DFT results

When Zn2SnSiAs4 (space group I-42m) is calculated with DFT (PBEsol), the arithmetic mean of the Voigt and Reuss shear moduli is 36.72 GPa, the E_Hill is 93.38 GPa, the C11 is 101.4 GPa, the C12 is 51.15 GPa, the C13 is 51.70 GPa and the C33 is 101.1 GPa.
When ZnIn2SnN4 (space group I-4) is calculated with MACE-MPA-0 (machine-learned potential), the arithmetic mean of the Voigt and Reuss shear moduli is 55.88 GPa, the E_Hill is 146.7 GPa, the C11 is 172.7 GPa, the C12 is 111.0 GPa, the C13 is 108.8 GPa and the C33 is 172.4 GPa.
When Sr2MgAg (space group P4mm) is calculated with PET-OMAD-S (machine-learned potential), the arithmetic mean of the Voigt and Reuss shear moduli is 13.48 GPa, the E_Hill is 33.71 GPa, the C11 is 42.66 GPa, the C12 is 11.48 GPa, the C13 is 14.11 GPa and the C33 is 37.79 GPa.
We ran SevenNet-l3i5 (machine-learned potential) on TiNbMoRu (space group F-43m) and found that its arithmetic mean of the Voigt and Reuss shear moduli is 34.54 GPa, its E_Hill is 98.18 GPa, its C11 is 260.6 GPa, its C12 is 181.8 GPa, its C44 is 31.61 GPa and its νH is 0.421.